When Y4Mg2C (space group Cmmm) is calculated with r²SCAN, the yttrium 4d occupation number per atom is 2.2, the normalized first moment of the occupied Y 4d projected density of states about E_F is -1.34 eV, the carbon 2p occupation number per atom is 3.4 and the normalized first moment of the occupied C 2p projected density of states about E_F is -2.29 eV. When SrLa8Co2 (space group C2/m, monoclinic) is calculated with r²SCAN, the mean Sr Bader volume is 26.8 Å^3, the mean La Bader volume is 35.9 Å^3 and the mean Co Bader volume is 26.2 Å^3. We ran r2SCAN+rVV10 on SnAsN (space group P2_1/c, monoclinic) and found that its nearest-neighbour spacing d(N–N) is 1.10 Å and its minimum Sn–As interatomic distance is 2.75 Å. When Y3HfRh4 (space group P4/mmm, tetragonal) is calculated with r²SCAN, the shear modulus is 38.0 GPa, the tensile modulus is 104 GPa, the ν is 0.37, the mass density is 9.23 g/cm³, the bulk modulus (K) is 131 GPa and the A_U is 0.12. When KLiPu2O4 (space group Cmcm, orthorhombic) is calculated with r2SCAN+U, the V_zz(K) is -1.21 ×10²¹ V/m², the K quadrupolar asymmetry parameter η_Q is 0.65, the K quadrupolar coupling constant C_Q (absolute value) is 1.77 MHz, the frequency of the uppermost K NQR line is 0.944 MHz, the V_zz(Li) is 0.092 ×10²¹ V/m² and the Li quadrupolar asymmetry parameter η_Q is 0.77. We ran r²SCAN on Ir3InGa2 (space group P4/mmm) and found that its gallium 4s occupation number per atom is 1.0, its normalized first moment of the occupied Ga 4s projected density of states about E_F is -8.38 eV, its gallium 4p occupation number per atom is 2.2 and its normalized first moment of the occupied Ga 4p projected density of states about E_F is -5.15 eV. We ran r²SCAN on Ca3YSn12 (space group P4/mmm, tetragonal) and found that its nearest-neighbour spacing d(Sn–Sn) is 3.32 Å, its minimum Y–Sn interatomic distance is 3.32 Å and its minimum Ca–Sn interatomic distance is 3.33 Å. We ran r²SCAN on La2Pd5Ga5 (space group Pmmm, orthorhombic) and found that its Fermi-level DOS projected onto La 5d orbitals (per eV per La atom) is 0.79, its Fermi-level DOS projected onto La 4f orbitals (per eV per La atom) is 0.087, its Fermi-level DOS projected onto Pd 4d orbitals (per eV per Pd atom) is 0.27, its Fermi-level DOS projected onto Ga 4s orbitals (per eV per Ga atom) is 0.044 and its Fermi-level DOS projected onto Ga 4p orbitals (per eV per Ga atom) is 0.49. As measured, Gd2O3 (Ia-3) has a shear modulus of 55 GPa (cubic, 293 K), a Young's modulus of 124 GPa (cubic), a Poisson's ratio of 0.276 (cubic, 293 K), a density of 7630 kg/m³ and a bulk modulus of 118 GPa (cubic C-type, Birch-Murnaghan fit with free pressure derivative 13.9, uncertainty 21 GPa, high-pressure XRD). We ran r²SCAN on gadolinium(III) oxide (Gd2O3) (space group Ia-3, cubic) and found that its shear modulus is 58.7 GPa, its tensile modulus is 155 GPa, its ν is 0.32, its mass density is 7.64 g/cm³, its bulk modulus (K) is 141 GPa and its A_U is 0.12. We ran r²SCAN on Hf3Fe2In (space group P4/mmm, tetragonal) and found that its ratio of absorption cross-section to particle volume for a small sphere suspended in water at wavelengths of 400 to 700 nm is 11 μm²/μm³ and its ratio of absorption cross-section to particle volume for a small sphere suspended in water at wavelengths of 700 to 1350 nm is 5.4 μm²/μm³. We ran r2SCAN+rVV10 on AgHP2O6 (space group C2/c, monoclinic) and found that its energy spacing of the two uppermost valence bands is 0.45 eV. We ran r2SCAN+U shifted to the HSE06 gap on MgTaV2O6 (space group P1, triclinic) and found that its calculated energy difference ΔE (absorption onset minus band gap) is 0.11 eV, its absorption threshold for vertical transitions at α = 10 μm⁻¹ is 1.58 eV, its α_direct at λ = 589 nm is 0.00 per μm and its theoretical maximum power conversion efficiency of a 0.5 μm thick solar cell from direct absorption is 18.6 %. We ran HSE on TlSrInF6 (space group Imma, orthorhombic) and found that its calculated E_g^dir is 5.96 eV, its calculated band gap including spin-orbit coupling is 5.84 eV and its calculated direct band gap with SOC is 5.87 eV. When Y2Ag5F12 (space group C2/m, monoclinic) is calculated with r²SCAN, the net magnetic moment μ is 0.00 Bohr magnetons per atom. We ran r²SCAN on Pd5BiAs (space group P4/mmm, tetragonal) and found that its mean Pd Bader volume is 17.1 Å^3, its mean Bi Bader volume is 19.6 Å^3 and its mean As Bader volume is 14.3 Å^3. When CaMg3 (space group Cmcm, orthorhombic) is calculated with r²SCAN, the ε′(633 nm) is -17 and the imaginary part of the dielectric function at 633 nm is 7.9.